With r2SCAN+D3(BJ), we obtain for rhombohedral Cd$_{2}$Zn$_{4}$S$_{5}$Se (R3m, #160) a ΔE$_{f}$ of -0.91 eV atom⁻¹.

Calculations on orthorhombic PtRh$_{3}$ (Cmmm, #65) with OFR2 yield a ΔE$_{f}$ of -0.01 eV atom⁻¹.

With r2SCAN+SOC, we obtain for tetragonal Ba$_{2}$Cu (I4/mmm, #139) (remark: doubtful: it includes the strain energy of another functional's geometry) a ΔE$_{f}$ of 0.04 eV atom⁻¹.

Calculations on AlB2-type zirconium diboride with PET-OMat-S (machine-learned potential) yield a ΔE$_{f}$ of -0.99 eV atom⁻¹. When it is measured, the formation enthalpy is -78 kcal/mol (hexagonal).

Calculations on TiSiO4 (Cmmm) with GGA-PBEsol yield a ΔE$_{f}$ of -2.93 eV atom⁻¹.

Calculations on orthorhombic Zr$_{2}$Cu$_{4}$Si$_{3}$Ge (Amm2, #38) with r2SCAN+SOC yield a ΔE$_{f}$ of -0.46 eV atom⁻¹.

Calculations on tetragonal BaTiNiAs$_{2}$ (I$\bar{4}$m2, #119) with r2SCAN-L yield a ΔE$_{f}$ of -1.00 eV atom⁻¹.

Calculations on tetragonal CaNiGe (P4/nmm, #129) with HSE (remark: doubtful: it includes the strain energy of another functional's geometry) yield a ΔE$_{f}$ of -0.52 eV atom⁻¹.